Calculated properties

a-InGaZnO (In:Ga:Zn = 1:3:6), O atom (bonded to 1 In, 1 Ga and 2 Zn; 3.89 Å from the defect) at an O vacancy with one H 3.6 Å away (charge -1; as H on metal; the missing O was bonded to 4 Zn; the metals nearest to the vacant site are Zn at 1.6 Å, In at 1.6 Å, Zn at 1.9 Å, Zn at 3.3 Å and Zn at 3.5 Å) by LAK on r2SCAN geometries (remark: such values missed their lab check; a learned potential made the glass; metals trap two of the electrons, and in HSE06 such forms are almost never as stable as charge +1) → nuclear quadrupole coupling constant C_Q of ¹⁷O -3.15 MHz
monoclinic hafnium oxide, Os on the Hf site, charge -1, spin 1/2, about C1 symmetry, nucleus: Os with 6 O at 2.01 to 2.21 Å, part of the defect and with the most spin by HSE (remark: transition-metal guests' couplings missed their lab check; much of the isotropic part may be the PAW potential's error; the PAW potential made test molecules' isotropic parts too large; the orbital term is left out, and may be large; the isotropic part lacks core polarization; in a test radical the isotropic part was over 25% off the all-electron value) → ¹⁸⁹Os isotropic hyperfine coupling constant -253 MHz
rhombohedral perovskite lanthanum aluminate, Cu on the Al site, overall spin moment 1 μB when the defect charge is +1, 2 μB when it is 0 by HSE (remark: such energies were too low in their lab check) → vertical emission energy for radiative electron capture at charge state +1 4.38 eV, vertical hole photoionization energy of the defect in charge state +1 1.09 eV
polar orthorhombic (Pca21) HfO₂ with La on 6.25% of the cation sites and Ta on 6.25% of the cation sites, (001)-oriented film at 0% epitaxial strain, biaxial, one Hf₂₈La₂Ta₂O₆₄ special quasirandom structure, uniform switching in which polar layers become spacers and vice versa by HSE06 on r2SCAN+rVV10 geometries → computed bandgap (at the transition state) 5.53 eV